{"formula": "Au₅Cu", "sg": "Pmmm, #47", "xc": "LDA", "density of states N(E) averaged over approximately EF ± 0.2 eV [states/eV per atom]": 0.287}
{"formula": "Al₅N₂P₂As", "sg": "R3m, #160", "case": "under uniaxial strain of -2% in the [1-100] direction", "xc": "PBEsol", "density of states N(E) averaged over approximately EF ± 0.2 eV [states/eV per atom]": 0.084, "E(ε) − E(0) [meV/atom]": 2.250, "uniaxial stress σ (positive in tension) [GPa]": -2.231}
{"formula": "zinc-blende SiGe", "case": "under uniaxial strain of +2.4% in the [001] direction", "xc": "LDA", "minimum optical phonon frequency ω_min at the Γ point (imaginary modes negative) [cm-1]": 405.9}
{"formula": "LiMoOsIn", "sg": "F-43m, #216", "xc": "WC", "minimum optical phonon frequency ω_min at the Γ point (imaginary modes negative) [cm-1]": 155.6}
{"formula": "LuSc₃S₄F₄", "sg": "I4mm, #107", "case": "+0.75% (110) biaxial strain", "xc": "PBEsol", "remark": "doubtful", "static dielectric constant ε0": 21.7}
{"formula": "Cu3AuN", "sg": "Pm-3m", "xc": "optB88-vdW", "density of states N(E) averaged over approximately EF ± 0.2 eV [states/eV per atom]": 0.464, "polycrystalline shear modulus in the Voigt-Reuss-Hill approximation [GPa]": 43.11, "VRH-averaged elastic modulus E [GPa]": 118.1, "C11 [GPa]": 217.6, "C12 [GPa]": 118.6, "C44 [GPa]": 39.29}
{"formula": "RbMgSb", "sg": "P4/nmm, #129", "case": "at a pressure of 1.5 GPa", "xc": "LDA", "remark": "without LO-TO splitting", "top zone-centre optical mode [cm-1]": 274}
{"formula": "S", "sg": "Cmme, #67", "xc": "LDA", "remark": "doubtful: it relaxed to a cell whose proportions differ from the given one's by over 8%", "theoretical energy gap [eV]": 0.81, "experimental value": "S (Fddd): band gap 2.5 eV"}
{"formula": "NiAuTe", "sg": "F-43m, #216", "case": "cell parameters taken from NiCuTe", "xc": "r2SCAN", "theoretical energy gap [eV]": 0.00}
{"formula": "Pt₆InAl", "sg": "P4/mmm, #123", "xc": "r2SCAN+rVV10", "remark": "doubtful: it includes the strain energy of another functional's geometry", "ΔEf [eV per atom]": -0.58}
{"formula": "BiSbOS2", "sg": "P4/nmm", "case": "-3% biaxial strain in the (001) plane", "xc": "r2SCAN+D3(BJ)", "E(ε) − E(0) [meV/atom]": 26.00, "mean in-plane stress (negative in compression) [GPa]": -7.001}
{"formula": "double perovskite Ba₂ScNbO₆", "xc": "TPSS", "theoretical energy gap [eV]": 2.97}